Calculated properties

initially clean a-InGaZnO$_{4}$ carrying 7.7 HF per square nanometre, recoil ejection of H2O from the surface, individual trajectory after a 1.765 eV surface-normal kick toward the vacuum on H$_{2}$O as a whole, linked to the slab by 1 O–Zn bond, its O located 0.65 Å below the uppermost atom, 1.16 nm² cell at 0 K / r²SCAN molecular dynamics (remark: may be off, as the trajectory didn't conserve energy well; a learned potential made the glass) / normal translational energy of H$_{2}$O at t = 133.3 fs: 0.36 eV / normal translational energy of H$_{2}$O at t = 158.8 fs: 0.33 eV